Computed values

Crystal & Space group & Case & Method & Remark & Surface energy [J/m²] \\
\hline
Ni$_2$CoSe$_4$(001) surface & C2/m & 15.9-Å-thick slab & PET-MAD-S 1.6 (machine-learned potential) & - & 1.0 \\
VTi$_2$O$_6$(001) surface & Pnnm & 12.4-Å-thick slab & HSE06 & - & 1.7 \\
Pb$_2$SeTe(100) surface & Pmn2$_1$ & 11.4-Å-thick slab & SevenNet-l3i5 (machine-learned potential) & - & 0.3 \\
MoV$_2$CrN$_4$(11$\bar{2}$0) surface & P3m1 & 4.1-Å-thick slab & PBEsol & - & 3.0 \\
Ni$_2$CaP$_4$(100) surface & Fddd & 3.8-Å-thick slab & HISS & doubtful: it includes the strain energy of another functional's geometry & 0.8 \\
AuLa$_2$P$_2$O(110) surface & C2/m & 8.0-Å-thick slab & PBEsol & - & 1.2 \\
CuKTe(11$\bar{2}$0) surface & P6$_3$/mmc & 6.6-Å-thick slab & HSE06 & - & 0.3 \\
Bi$_2$In$_3$La(001) surface & C2/c & 13.8-Å-thick slab & PET-OMat-S (machine-learned potential) & - & 0.3 \\